First-principles data

## Sn5SSe3Te (I4mm), uniaxial strain ε = +1% along [001]
HSE03 results
calculated minimum direct band gap: 0.226 eV

## Sn2Pb2GeSTe4 (Imm2)
r²SCAN results
calculated minimum direct band gap: 0.849 eV

## MgZn4SSe4 (R3m), +1.5% biaxial strain parallel to (10-10)
HSE results
calculated minimum direct band gap: 2.427 eV

## In6WO12 (R-3), +1.8% shear, axes [1-100] and [0001]
PBE0@PBE results
calculated minimum direct band gap: 4.389 eV

## CdZn2O3 (P3m1)
AM05 results
remark: doubtful: the gap is so narrow that the bands may be crossed or inverted
calculated minimum direct band gap: 0.096 eV

## NbReSe4 (Pm)
HSE06+D3(BJ) results
calculated minimum direct band gap: 1.677 eV
directionally averaged hole effective mass (harmonic mean): 0.898 mₑ

## C4H5N3O2 (P1)
HSE06+D3 results
calculated minimum direct band gap: 3.388 eV

## cooperite (PtS), +1.5% biaxial strain parallel to (001)
r²SCAN results
calculated minimum direct band gap: 0.715 eV
observed: unstrained PtS (P42/mmc): optical gap = 0.8 eV (298 K)

## Mg3BN3 (P4/mmm), +1.5% biaxial strain parallel to (100)
HSE results
calculated minimum direct band gap: 1.530 eV
energy relative to the unstrained structure: 4.709 meV atom⁻¹
mean in-plane stress (negative in compression): 4.852 GPa

## AgAlGeS4 (I-4), uniaxial strain ε = +1% along [001]
r²SCAN results
calculated minimum direct band gap: 2.778 eV

## Rb2LiAuH6 (I4/mmm), uniaxial strain ε = +1% along [100]
HSE results
calculated minimum direct band gap: 3.844 eV

## InGaO3 II
GW (G0W0 from r2SCAN) results
calculated minimum direct band gap: 3.596 eV
observed: InGaO3 (β-Ga2O3 type, C2/m): band gap = 3.3 eV (approximate)